DFT results

compound & symmetry & case & functional & vacuum work function [eV] \\
\hline
orthorhombic ErNiIr(211) surface & Imma & no spin & r2SCAN meta-GGA & 3.80 \\
monoclinic Th$_5$Pd$_2$(20$\bar{1}$) surface & C2/c & - & r2SCAN meta-GGA & 3.40 \\
orthorhombic TiPdSi(112) surface & Pnma & - & r2SCAN meta-GGA & 4.53 \\
CaLaAuSi3 & Fmmm & (110) surface & r2SCAN meta-GGA & 3.43 \\
La2Te & R-3m & (0001) surface & r2SCAN+rVV10 & 3.08 \\
marcasite-type copper diselenide(101) surface & - & - & r2SCAN meta-GGA & 5.25 \\
orthorhombic Sc$_2$HfS$_4$(201) surface & Cmmm & - & r2SCAN+rVV10 & 3.56 \\
tetragonal Hf$_2$N (dihafnium nitride) & P4$_2$/mnm & (111) face & GGA-PBEsol & 4.07 \\
Mg2HfTa3N6 & P63/mcm & (0001) surface & r2SCAN meta-GGA & 3.85 \\
Rh2Zn3Sn2 & P63/mmc & (10-11) surface & r2SCAN meta-GGA & 4.38 \\
rhombohedral Mg$_2$RhZn$_3$(11$\bar{2}$3) surface & R$\bar{3}$m & - & r2SCAN meta-GGA & 4.11 \\
tetragonal Zr$_3$Si(201) surface & P4$_2$/n & - & GGA-PBEsol & 3.55 \\
rhombohedral Sc$_3$SbTe$_2$(01$\bar{1}$8) surface & R$\bar{3}$m & - & r2SCAN+rVV10 & 3.48 \\
hexagonal Sm$_2$RhGe$_3$(20$\bar{2}$1) surface & P6/mmm & - & r2SCAN meta-GGA & 3.77 \\
orthorhombic ErFeRu(011) surface & Imma & - & r2SCAN+rVV10 & 3.24 \\
rhombohedral Ba$_2$MgCu$_2$(0001) surface & R$\bar{3}$m & - & r2SCAN meta-GGA & 2.45 \\